Calculations on the gas-phase protolysis Rh(CH2CHCH2)3 + N2H4 → Rh(CH2CHCH2)2(NH2NH) + CH3CHCH2 with PW6B95-D3(BJ)//ωB97X-D3(BJ) (remark: the same calculation in ωB97M-V missed its lab check on transition metals' reaction enthalpies) yield a reaction enthalpy at 298 K of 19.0 kJ/mol.
With a mean-field microkinetic model on r²SCAN+rVV10//rev-vdW-DF2 (worse than guessing on published processes), we obtain for RhSi thermal ALD with sequential Rh(CH2CHCH2)(CO)2 and SiH3N(CH3)2 pulses on Si-terminated RhSi(011) (MnP-type cell with b < a < c) (doses: 10 Pa for 2 s then 100 Pa for 10 s, with 5 s purges) (remark: this model missed its lab check; growth from the precursor alone may be false; the model has no sink for the precursor's carbon, so any that stays limits growth; self-limited growth, with solid C favoured) a net Rh growth per cycle (300 °C) of 2.6 atoms/nm² and a net Si growth per cycle (300 °C) of 3.5 atoms/nm².
Calculations on amorphous In_1Zn_3O_x with HSE06 (remark: a learned potential made the glass; this method's gaps are too narrow, to judge by measurements; larger cells give narrower gaps) yield a calculated gap with tail states of 2.06 eV.
Calculations on the gas-phase reaction Pt(PF3)4 → Pt(PF3)3 + PF3 with a collision-limit estimate on CCSD(T)//PBE0-D3(BJ) (remark: not checked against measurements) yield a log10 of an upper bound on the high-pressure rate constant in s⁻¹ (200 °C) of 8.8, a log10 of an upper bound on the high-pressure rate constant in s⁻¹ (300 °C) of 11.0 and a log10 of an upper bound on the high-pressure rate constant in s⁻¹ (400 °C) of 12.5.
Calculations on diffusion of the Co vacancy along the coincidence interface of Si-terminated CoSi2(111) with Ta-terminated WC-type TaN(0001) (matched at 7:12 surface cells, rotated by 10.9°, TaN strained by -2.2% and -2.2%) with PBEsol (remark: the same calculation in r2SCAN missed its lab check; an idealized interface) yield a segregation energy from the same defect in bulk CoSi2 (negative if bound) of -0.68 eV.
With RPBE//rev-vdW-DF2, we obtain for MoHI3* dissociation to MoI3* + H* at the (110) surface of molybdenum an activation barrier from the adsorbed reactant of 0.32 eV.
With PBEsol, we obtain for a Co-on-Mg substitution in magnesium monoxide (q = +1) a distance from Co to O (the 6 nearest O) of 1.99 Å and a stretching force constant between Co and O (the 6 nearest O) of 4.2 eV/Å².
Calculations on an O atom (bonded to 2 In, 1 Ga and 1 Zn; 2.91 Å from the defect) at interstitial H (charge -1; as a hydroxyl; nearest metals Ga at 2.3 Å, In at 2.4 Å, In at 2.6 Å, Zn at 2.7 Å and In at 2.9 Å) in amorphous In-Ga-Zn-O (In:Ga:Zn = 2:1:2) with r2SCAN (remark: such values missed their lab check; a learned potential made the glass; metals trap two of the electrons, and in HSE06 such forms are almost never as stable as charge +1) yield a quadrupole coupling C_Q of ¹⁷O of 1.19 MHz and a field-gradient asymmetry η of 0.80.
Calculations on an O atom (neighbours Ga at 1.86 Å (which has 4 O), Zn at 1.95 Å (4 O), Zn at 2.00 Å (3 O), Zn at 2.24 Å (4 O); 2.69 Å from the defect) at an O vacancy (charge 0; the missing O was bonded to 4 Zn; nearest metals Zn at 1.6 Å, Zn at 1.7 Å, Zn at 1.8 Å, Zn at 1.9 Å and Zn at 2.7 Å) in amorphous In-Ga-Zn oxide (In:Ga:Zn = 1:3:6) with r²SCAN with half a core hole (remark: such values missed their lab check; a learned potential made the glass) yield a shift of the onset of the O K-edge absorption (relative to the same atom without the defect) of -0.64 eV and a shift of the centroid of the O K-edge absorption (relative to the same atom without the defect) of -0.11 eV.
Calculations on an O atom (bonded to 1 In, 1 Ga and 2 Zn; 2.84 Å from the defect) at an O vacancy (charge 0; the missing O was bonded to 3 In and 1 Ga; nearest metals In at 2.2 Å, Ga at 2.2 Å, In at 2.4 Å, In at 2.8 Å and In at 3.0 Å) in amorphous InGaZnO4 of low density (5.53 g/cm³) with r2SCAN (remark: such values missed their lab check; a learned potential made the glass) yield a quadrupole coupling C_Q of ¹⁷O of 2.36 MHz and a field-gradient asymmetry η of 0.48.
Calculations on a carbon dangling bond back-bonded to three silicon atoms near the interface of SiO2 with the (11-20) face of 4H-SiC (d = 0.9 Å into 4H-SiC from interface 2) with HSE06 (remark: one site in one model; this method missed its lab check) yield an isotropic C-13 hyperfine coupling of the atom with the most spin (charge state 0) of 104.9 MHz.
Calculations on Pb-doped Sr2TiO4 (Ruddlesden-Popper phase, 4 Sr replaced per 4 formula units) (most stable configuration found, cell and ions fully relaxed, P21/m symmetry) with r²SCAN+rVV10 (remark: not checked against measurements) yield a mean bond length of Pb of 2.460 Å, a shortest bond of Pb of 2.366 Å, an effective coordination number of Pb of 4.8, a largest displacement of Pb from its ideal site of 0.20 Å, a mean bond length of Sr of 2.646 Å and a shortest bond of Sr of 2.465 Å.
With RPBE//r²SCAN+rVV10, we obtain for initially bare α-quartz SiO2(0001), closed by siloxane bridges, after adsorbing 2.8 HBr per nm² (1.44 nm² cell) (remark: a rebuilt layer, which a real surface needn't reach) a shift of the vacuum level from the unmodified surface (against the potential deep in the slab) of -0.15 eV.
Calculations on Mo(NH3)F6/β-Mo2N(001) (mixed Mo/N termination) with rev-vdW-DF2 yield a shortest bond from adsorbate F to surface Mo of 2.08 Å, a longest Mo-F bond length within the adsorbate of 2.14 Å and a Mo-N bond length within the adsorbate of 2.21 Å.
With PBEsol, we obtain for the band of the N-C stretch of CH2 bonded to C and N (mixed with the N-C stretch of CH3 bonded to N; the higher in wavenumber of 2 such; 2 modes per cell) at the reacting site after the step Hf(NEtMe)4 → Hf(NEtMe)3* + NEtMe* on clean Si(100)-p(2×2) with buckled dimers (1.2 nm² per periodic cell) (remark: not checked against measurements; the product may have lower forms) an infrared intensity (per cell, field normal to the surface) of 8.6 km/mol.
Calculations on a Cd-on-Si substitution in sinoite (disilicon dinitride oxide) with r2SCAN (remark: this charge state isn't settled) yield a Bader charge of the Cd atom (defect charge +4) of 1.31 e, a Bader charge of the Cd atom (defect charge +2) of 1.24 e, a Bader charge of the Cd atom (defect charge -2) of 1.16 e and a Bader charge of the Cd atom (defect charge -4) of 0.72 e.
With LAK on r²SCAN geometries, we obtain for an O atom (bonded to 3 Ga; 2.77 Å from the defect) (the higher in coupling of 2 such) at an O vacancy holding one H (charge +1; as H on metal; the missing O was bonded to 4 Ga; nearest metals Ga at 1.8 Å, Ga at 2.1 Å, Ga at 2.2 Å, Ga at 2.3 Å and Ga at 3.4 Å) in amorphous Ga2O3 (remark: such values missed their lab check; a learned potential made the glass) a quadrupole coupling C_Q of ¹⁷O of 5.12 MHz.
Calculations on an N atom (in C6H18HfN3; bonded to 2 C and Hf) of the adsorbed product of the step O-H* + HfCp(NMe2)3 → O-Hf(NMe2)3* + CpH on hydroxylated monoclinic HfO2(-111), with 2.3 terminal OH and 2.3 bridging OH per nm² (coverage 0.76 per nm²) with PBEsol ΔSCF on r²SCAN+rVV10 geometries (remark: not checked against measurements; the product may have lower forms) yield a core-level N 1s binding-energy shift (relative to N bonded to 2 C and Hf in gaseous HfCp(NMe2)3) of -0.32 eV.
Calculations on the reaction [C4H9S]* + MoO2Cl2 → Cl* + [C4H9S]MoO2Cl at a full inhibitor layer of butanethiol (bound by BuSH + OH* → C4H9S* + H2O; 4.1 per nm²), less one molecule per cell, on amorphous MoO3 with an OH density of 4.1 nm⁻², as a model of native Mo oxide (cell footprint 1.46 nm², gas pressure set to 10 Pa) with transition-state theory on optB88-vdW//r²SCAN+rVV10 (remark: not checked against measurements; from a constrained structure, not a true saddle; one patch of a glass that a learned potential made; with estimated vibrations) yield a log10 of the rate constant of the reaction from the adsorbed state in s⁻¹ (400 °C) of 3.9.
With r2SCAN, we obtain for BaMg2Ge2 [I4/mmm, No. 139] (r2SCAN lattice parameters and atomic positions) a ballistic conductance per area (across the (001) plane) of 0.120 ×10¹⁵ S/m², a ballistic conductance per area (across the (100) plane) of 0.113 ×10¹⁵ S/m², a ballistic conductance per area (across the (110) plane) of 0.120 ×10¹⁵ S/m², a ballistic conductance per area (across the (101) plane) of 0.117 ×10¹⁵ S/m² and a ballistic conductance per area (across the (111) plane) of 0.121 ×10¹⁵ S/m².
With r²SCAN+rVV10, we obtain for the reaction Ta(NtBu)(NMe2)3 → C10H26N4Ta* + H* (by C-H scission; Ta(NtBu)(NMe2)3 = (tert-butylimido)tris(dimethylamido)tantalum) on pristine Ru(0001) (in-plane cell area 1.01 nm²) (remark: this method missed its lab check on barriers; crowded by its periodic images) an activation barrier (from the adsorbed state) of 0.43 eV and a transition-state energy (relative to the separated reactants) of -3.59 eV.
Calculations on an O atom (bonded to C) of gaseous acetic acid (AcOH) (isolated molecular species) with r²SCAN+rVV10 yield a bond length O-C of 1.20 Å.
With HSE06 on r²SCAN geometries, we obtain for an In atom (bonded to 6 O at 2.05 to 2.46 Å) in amorphous In-Ga-Zn-O (In:Ga:Zn = 1:3:2) (melt-quench model no. 7, without defects) (remark: such values missed their lab check, which had only other elements; a learned potential made the glass; the sign means little, as η is near 1) a quadrupole coupling C_Q of ¹¹⁵In of 304 MHz.
Calculations on a free-standing (100) film of 6 cation layers cut from cubic (fluorite, Fm-3m) CeO2 (with 3 H2O taken up on each face per 29 Å² cell) with r²SCAN+rVV10 (remark: this method missed its lab check) yield a surface energy (mean of both faces, relative to the crystal and free H2O at 0 K) of -0.33 J/m² and an energy change from the bare film (per H2O taken up, negative if favorable) of -1.379 eV.
With ωB97M-V/SMD//B3LYP-D4 with no outer waters, we obtain for [Zr(O2)2(H2O)4]⁰(aq) (distorted dodecahedral, singlet, ligand bound by 4 O; ligand, in any protonation state: peroxide) a HOMO energy of -8.452 eV, a LUMO energy (may be a diffuse state) of 0.555 eV, a continuum solvation energy of -398.0 kJ/mol and a dipole moment of 24.13 D.
Calculations on the reaction BuSH → SBu* + H* (by S-H scission; BuSH = butanethiol) on pristine Co(0001) (cell footprint 0.84 nm², gas pressure set to 10 Pa) with transition-state theory on optB88-vdW//r²SCAN+rVV10 (remark: r2SCAN+rVV10 missed its lab check on sticking probabilities) yield a log10 of the net rate per site in s⁻¹, ignoring competing reactions (150 °C) of 4.4, a log10 of the net rate per site in s⁻¹, ignoring competing reactions (250 °C) of 4.4, a log10 of the net rate per site in s⁻¹, ignoring competing reactions (350 °C) of 4.3 and a log10 of the net rate per site in s⁻¹, ignoring competing reactions (450 °C) of 4.3.
With ωB97M-V//r²SCAN+rVV10, we obtain for the SiCl4 + bare rutile GeO2(110) system (non-dissociative adsorption, θ = 0.93 nm⁻²) (remark: not checked against measurements; depends on the slab's thickness; at best metastable, as a reacted form is lower in r2SCAN+rVV10) an adsorption energy (negative if bound) of -0.81 eV.
Calculations on the reaction O-H* + SiH3Cl → O-SiH3* + HCl on amorphous Al2O3 with 7.2 OH per nm² (1.11 nm² cell) with rev-vdW-DF2//r²SCAN+rVV10 (remark: r2SCAN+rVV10 missed its lab check on barriers; a higher saddle may lie on the way; one patch of a glass that a learned potential made; other bonds change too; the saddle may be that of another motion; the slab has a lower form) yield a transition-state energy (relative to the separated reactants) of -0.21 eV.
Calculations on the reaction CH3CH(CH)CH3* → CH3CH(C)CH3* + H* on Al/Ni-terminated NiAl(110) with RPBE//rev-vdW-DF2 (remark: not checked against measurements) yield a reaction energy (each species adsorbed separately) of -0.24 eV.
With rev-vdW-DF2, we obtain for a single Ge-for-Al substitution 2.2 Å under the mixed Al–Ir termination of IrAl(110) (remark: this method missed its lab check on pure metals) a substitution energy (Ge taken from solid Ge, Al returned to solid Al) of 1.71 eV and a segregation energy (from the like site 4.4 Å deep, negative if this site is favored) of -0.39 eV.
Calculations on H dopant in an interstitial position at the Σ5 [001](210) symmetric tilt grain boundary in RuAl of CsCl type (1 solute atom per 1.19 nm²) with r2SCAN (remark: not checked against measurements; the host has moments that may be an artifact) yield a Rice-Wang change in the work of separation per solute atom (negative if embrittling) (solute left where the cleavage finds it) of -0.64 eV, a change in the work of separation per area (solute left where the cleavage finds it) of -0.09 J/m² and a free-surface segregation energy from an interstitial site in bulk RuAl (negative if bound) (solute left where the cleavage finds it) of -1.05 eV.
Calculations on NH2NH* dissociation to NH2N* + H* at the (211) surface of iridium with optB88-vdW//rev-vdW-DF2 (remark: the same calculation in rev-vdW-DF2 missed its lab check) yield an activation barrier from the adsorbed reactant of 1.22 eV.